First-principles data

## Ag₃MnCr₂Se₆ (space group C2/m, #12)
r2SCAN meta-GGA results
net magnetization: 0.83 μB per atom

## TlSrPuBr₆ (space group P-31c, #163)
r2SCAN+rVV10 results
cell volume per atom: 38.1 Å³ per atom

## Li2AgCrF8 (space group Cmmm)
r2SCAN+U results
nearest-neighbour bond length d(Cr–F): 1.79 Å
nearest-neighbour bond length d(Li–F): 1.98 Å
nearest-neighbour bond length d(Ag–F): 2.02 Å

## Sc₁₁Cu₄Al₉ (space group Cmmm, #65)
r2SCAN meta-GGA results
nearest-neighbour bond length d(Sc–Cu): 2.65 Å
nearest-neighbour bond length d(Cu–Al): 2.74 Å
nearest-neighbour bond length d(Sc–Al): 2.91 Å